A Br atom (in Br2HOSn; bonded to Sn; one of 2 alike) of the adsorbed product of the step O-SnBr3* + H2O → O-SnBr2(OH)* + HBr (earlier: SnBr4 binds at O-H and loses Br as HBr) on a-InGaZnO4 with OH coverage of 6.9 nm⁻² (coverage 0.86 per nm²) was studied in r²SCAN+rVV10 (remark: one small patch, and a learned potential made the glass; the surface is metastable, as it has a lower form; the product may have lower forms), where its bond length d(Br-Sn) equals 2.50 Å and its vertical distance above the highest heavy atom of the adsorbate-free surface equals 2.5 Å.